Calculated properties

| Compound | Space group | Functional | Remark | Calculated band gap [eV] | experimental value |
|---|---|---|---|---|---|
| cotunnite-type BaI₂ | - | HSE06 hybrid DFT | - | 4.19 | - |
| Y2MgH8 | I4/mmm | HSE06 hybrid DFT | - | 1.09 | - |
| BF3 | P63/m | HSE06 hybrid DFT | - | 10.72 | - |
| SrCoO₂ | I4̄2d | r2SCAN+U+rVV10 | - | 2.70 | - |
| Al(SeO3)Br·6H2O | R3 | HSE06 hybrid DFT | - | 6.09 | - |
| (H₃O)Cl₃ | R3m | r2SCAN+rVV10 | - | 3.02 | - |
| La₂Cu₂Ag | P4/mbm | DFT (PBE) | - | 0.00 | - |
| Lu2FeP2 | Pn-3m | DFT (PBE) | - | 0.00 | - |
| NaCuNb₂S₄ | R3m | HSE06 hybrid DFT | - | 0.65 | - |
| Ba₁₄Er₅NbO₂₄ | R3̄ | HSE06 hybrid DFT | 4f levels left out | 4.52 | - |
| Tl2Cd3Se4 | P42/mcm | r2SCAN+rVV10 | - | 1.62 | - |
| GaGeTe | R-3m | HSE06 hybrid DFT | - | 0.90 | - |
| CaBiF₇ | Cmcm | HSE06 hybrid DFT | - | 4.22 | - |
| VRu | Pmma | r2SCAN meta-GGA | - | 0.00 | VRu (CsCl type, Pm-3m): band gap = 0 eV (a metal, no gap) |
| KMgInAs2 | P2/m | HSEsol | - | 1.18 | - |
| Ca₃MnFe₂O₈ | Pmn2₁ | HSE06 hybrid DFT | - | 3.04 | - |